Relaxed structures from a DFT study of these cases:
- Sc in place of one Nb atom in the top plane of the Nb(110) surface
- Sc in place of one Nb atom 2.2 Å below the Nb(110) surface
- Sc in place of one Nb atom 4.6 Å below the Nb(110) surface

They can include metastable forms, forms that only their symmetry keeps from distorting, and reference structures, such as a clean host or a free molecule. Many lattices were held, and may come from another functional. Learned potentials proposed many of the starting structures, and made any amorphous part.

A slab (47 Nb and 1 Sc atoms), relaxed in rev-vdW-DF2 with the first 16 atoms held:
48
Lattice="8.0564 0 0 -2.6855 7.5957 0 0 0 25.1" pbc="T T F"
Nb 4.028 0 5.5
Nb 6.714 0.949 5.5
Nb 1.343 1.899 5.5
Nb 4.028 2.848 5.5
Nb -1.343 3.798 5.5
Nb 1.343 4.747 5.5
Nb 4.028 5.697 5.5
Nb -1.343 6.646 5.5
Nb 0 0 7.826
Nb 2.686 0.949 7.826
Nb 5.371 1.899 7.826
Nb 0 2.848 7.826
Nb 2.686 3.798 7.826
Nb 5.371 4.747 7.826
Nb 0 5.697 7.826
Nb 2.686 6.646 7.826
Nb 4.029 2.847 10.149
Nb -1.342 3.797 10.145
Nb 1.343 4.746 10.149
Nb 1.344 7.595 10.145
Nb 6.716 0.948 10.154
Nb 1.339 1.892 10.154
Nb 4.033 5.702 10.154
Nb -1.343 6.646 10.154
Nb 2.688 3.794 12.443
Nb 2.676 0.939 12.482
Nb 5.367 1.9 12.463
Nb 0 2.831 12.482
Nb 5.376 4.758 12.481
Nb 0.008 5.689 12.463
Nb 2.7 6.65 12.481
Nb -2.684 7.592 12.515
Nb 6.715 0.946 14.838
Nb 1.343 1.888 14.835
Nb 4.033 2.842 14.783
Nb -1.338 3.792 14.775
Nb 1.347 4.742 14.783
Nb 4.037 5.697 14.835
Nb -1.334 6.638 14.838
Nb 1.347 7.59 14.775
Nb 2.801 0.994 17.018
Nb 5.392 1.881 17.035
Nb 0.019 2.962 17.018
Nb 5.367 4.62 17.016
Nb -0.008 5.7 17.035
Nb 2.581 6.59 17.017
Nb 2.691 3.791 17.067
Sc -2.679 7.589 17.377

A slab (47 Nb and 1 Sc atoms), relaxed in rev-vdW-DF2 with the first 16 atoms held:
48
Lattice="8.0564 0 0 -2.6855 7.5957 0 0 0 25.1" pbc="T T F"
Nb 4.028 0 5.5
Nb 6.714 0.949 5.5
Nb 1.343 1.899 5.5
Nb 4.028 2.848 5.5
Nb -1.343 3.798 5.5
Nb 1.343 4.747 5.5
Nb 4.028 5.697 5.5
Nb -1.343 6.646 5.5
Nb 0 0 7.826
Nb 2.686 0.949 7.826
Nb 5.371 1.899 7.826
Nb 0 2.848 7.826
Nb 2.686 3.798 7.826
Nb 5.371 4.747 7.826
Nb 0 5.697 7.826
Nb 2.686 6.646 7.826
Nb 4.022 0.004 10.14
Nb -1.335 3.792 10.14
Nb 4.029 5.696 10.142
Nb 6.716 0.948 10.159
Nb 1.343 1.898 10.152
Nb 4.027 2.849 10.159
Nb 1.345 4.746 10.159
Nb -1.344 6.647 10.159
Nb 5.403 4.723 12.42
Nb 2.657 6.665 12.42
Nb 2.675 0.956 12.498
Nb 5.372 1.897 12.481
Nb 0.013 2.838 12.498
Nb 2.704 3.82 12.495
Nb 0.001 5.695 12.481
Nb 5.355 7.569 12.495
Nb 6.713 0.98 14.832
Nb 1.345 1.896 14.837
Nb 4.033 2.81 14.832
Nb 6.695 3.809 14.827
Nb 1.311 4.735 14.832
Sc 4.03 5.693 14.827
Nb -1.307 6.652 14.832
Nb 1.365 7.578 14.827
Nb 2.719 3.838 17.047
Nb 5.341 7.546 17.047
Nb 2.678 0.953 17.066
Nb 5.373 1.894 17.105
Nb 0.013 2.838 17.066
Nb 5.44 4.696 17.14
Nb 0.002 5.692 17.104
Nb 2.621 6.689 17.14

A slab (47 Nb and 1 Sc atoms), relaxed in rev-vdW-DF2 with the first 16 atoms held:
48
Lattice="8.0564 0 0 -2.6855 7.5957 0 0 0 25.1" pbc="T T F"
Nb 4.028 0 5.5
Nb 6.714 0.949 5.5
Nb 1.343 1.899 5.5
Nb 4.028 2.848 5.5
Nb -1.343 3.798 5.5
Nb 1.343 4.747 5.5
Nb 4.028 5.697 5.5
Nb -1.343 6.646 5.5
Nb 0 0 7.826
Nb 2.686 0.949 7.826
Nb 5.371 1.899 7.826
Nb 0 2.848 7.826
Nb 2.686 3.798 7.826
Nb 5.371 4.747 7.826
Nb 0 5.697 7.826
Nb 2.686 6.646 7.826
Nb 6.738 0.932 10.108
Nb 4.006 2.864 10.109
Nb 4.035 0.008 10.164
Nb 1.343 1.898 10.154
Nb 6.708 3.788 10.164
Nb 1.34 4.749 10.168
Nb 4.029 5.696 10.154
Nb -1.339 6.643 10.168
Nb 8.026 0.02 12.502
Nb 2.632 0.92 12.507
Sc 5.373 1.896 12.51
Nb 0.058 2.871 12.506
Nb 2.72 3.772 12.503
Nb 5.379 4.806 12.507
Nb 0.002 5.694 12.498
Nb 2.682 6.582 12.506
Nb 4.039 0.004 14.842
Nb 6.711 3.783 14.842
Nb 1.341 4.746 14.848
Nb -1.333 6.637 14.848
Nb 6.74 0.928 14.903
Nb 1.347 1.893 14.855
Nb 4.01 2.859 14.904
Nb 4.033 5.691 14.855
Nb 2.69 0.933 17.088
Nb 5.376 1.891 17.107
Nb 0.006 2.849 17.087
Nb 2.682 3.797 17.12
Nb 5.385 4.743 17.088
Nb 0.005 5.689 17.112
Nb 2.683 6.636 17.087
Nb -2.671 7.581 17.121
